Task: estimate the r²SCAN result for TlZr₄C₃ (P6₃/mmc).
Answer: mass density 7.94 g/cm^3, energy relative to the most stable decomposition products 1 meV/atom, atomisation energy per atom 6.86 eV per atom and DOS(EF) 0.23 per eV per atom

Q: What does GGA-PBEsol give for Hf4C3 (R-3m)?
A: The bulk elastic modulus is 186 GPa.

Q: What does a hydrogen-like model (on r²SCAN's band mass) give for Li on Zn's site in Zn2SnSiP4 (I-4) (remark: a hydrogen-like estimate)?
A: The trap depth of the deepest defect level, relative to the nearest band edge is 0.04 eV and the acceptor level above the VBM is 0.04 eV.

Q: What does r²SCAN give for Bi₄Ti₄Hf (I4/m)?
A: The mass density is 9.14 g/cm^3, the energy relative to the most stable decomposition products is 4 meV/atom, the atomisation energy per atom is 4.06 eV per atom and the DOS(EF) is 0.53 per eV per atom.

Task: estimate the r²SCAN result for HfZrN (P3m1).
Answer: formation energy from the elements -1.35 eV per atom

Task: estimate the r²SCAN result for AlB2-type ZrB₂ (P6/mmm).
Answer: G 239 GPa and Young modulus 540 GPa
Measurements on it find a shear modulus of 225 GPa (ceramic) and a Young's modulus of 490 GPa (hexagonal, 293 K).

Task: estimate the HSE result for ZnPr₂BaO₅ (I4/mcm).
Answer: formation energy from the elements -2.82 eV per atom

Q: What does RPBE give for the BeGd₂Si₃(111) surface (Fmmm)?
A: The RPBE adsorption energy of O is -1.60 eV.

Task: estimate the r²SCAN, against HSE06's band edges result for the carbon interstitial in Cu₃Ag₃P₂S₈ (P1).
Answer: donor energy level below the bottom of the conduction band 1.79 eV, acceptor level above the VBM 1.74 eV and trap depth of the deepest defect level, relative to the nearest band edge 0.60 eV

Q: What does HSE give for Pb2TeO5 (C2/c)?
A: The theoretical smallest direct gap is 3.65 eV.

Task: estimate the HSE result for US₂O₉ (P1̄).
Answer: theoretical bandgap 4.74 eV

Task: estimate the r²SCAN result for Ta2Be3Al (P63/mmc).
Answer: mean atomic volume 12.5 Å3/atom

Task: estimate the r²SCAN result for CaFe4B4 (P42/n).
Answer: mean atomic volume 10.6 Å3/atom

Q: What does HSE06, as a correction to r²SCAN give for the Ta₂Sb₄O₁₁(001) surface (P1̄)?
A: The HSE06 depth of the valence band maximum below the vacuum level is 5.36 eV and the electron affinity (EA) from the HSE06 hybrid functional is 1.49 eV.

Task: estimate the r²SCAN result for the HgAuPd₂(110) surface (Fm3̄m).
Answer: surface energy 1.08 J m-2

Q: What does RPBE give for the Ga₃NiZr₂(201̄) surface (Cm) (remark: on the first side of (20−1), next to Ga, Ni and Zr)?
A: The RPBE energy barrier for dissociative chemisorption of N₂(g) is 0.46 eV, the dissociation barrier of adsorbed N₂ (RPBE) is 0.92 eV, the ETS for N₂ dissociation in RPBE is 0.46 eV and the E_ads(dissociated N₂, adjacent fragments, RPBE) is -0.71 eV.

Task: estimate the r²SCAN+U+rVV10 result for scheelite-type MoEuO₄.
Answer: maximum on-site magnetic moment 6.45 Bohr magnetons, magnetization 1.01 T, absolute spin polarisation at the Fermi level 100 % and E(lowest non-FM order) − E(FM) 11 meV per magnetic atom

Task: estimate the r²SCAN+rVV10 result for GaInHgS₄ (I4̄).
Answer: formation energy from the elements -0.64 eV per atom

Q: What does the RPA on parting layers (on PBEsol's orbitals, with r²SCAN+D4's spacing and relaxation) give for Ag2HfBr6 (R-3)?
A: The RPA exfoliation energy is 11.4 meV Å⁻².

Task: estimate the r²SCAN result for the GaSrAs(101) surface (Pnma).
Answer: r²SCAN adsorption energy E_ads of molecularly adsorbed H₂ -0.09 eV

Q: What does the study of adsorption in BEEF-vdW (on RPBE's structures) give for the Sc₅GeSe₅(010) surface (C2/m)?
A: The Bayesian error estimate σ for the adsorption energy of oxygen (BEEF-vdW) is 0.29 eV.

Q: What does r²SCAN+rVV10 give for Ti₂Zr (P6/mmm) (spin polarisation off)?
A: The mean atomic volume is 19.2 Å3/atom.

Task: estimate the r²SCAN result for the AgSr(410) surface (Pnma).
Answer: surface energy 0.54 J m-2

Task: estimate the r²SCAN+U result for Ni₂Li₃SbO₆ (C2/m) (species: O2).
Answer: O₂ release energy 5.27 eV per molecule and first-step weight loss due to O₂ release 9.0 %

Task: estimate the r²SCAN result for edgarbaileyite (Hg₆Si₂O₇).
Answer: bulk elastic modulus 68 GPa

Q: What does r²SCAN+rVV10 give for AlZr₃C₂ (P3̄m1)?
A: The formation energy from the elements is -0.86 eV per atom.

Q: What does G0W0 from r²SCAN give for LiBeBO3 (P-1)?
A: The theoretical QP gap at the G0W0 level is 9.91 eV.

Task: estimate the r²SCAN+U result for NiCu₂TeO₆ (I2₁2₁2₁).
Answer: G 66 GPa and Young modulus 174 GPa

Q: What does r²SCAN give for Pt₆ZrSm (Fm3̄m)?
A: The mean atomic volume is 16.9 Å3/atom.

Task: estimate the r²SCAN+rVV10 result for Y₂C electride (spin polarisation off).
Answer: G 30.6 GPa and Young modulus 79.8 GPa

Q: What does r²SCAN give for hexagonal YGaO3 (P63cm)?
A: The bulk elastic modulus is 174 GPa.

Task: estimate the r²SCAN result for TlTb₂ (Pmmn).
Answer: elongation of the equilibrium crystal habit 1.17, degree of flatness of the equilibrium particle shape 1.01, Wulff area fraction of the main facet family 34 %, Wulff-averaged surface energy 1.02 J m-2, degree of sphericity of the equilibrium crystal habit 0.94 and A({0001})/A_total from the Wulff construction 0.0 %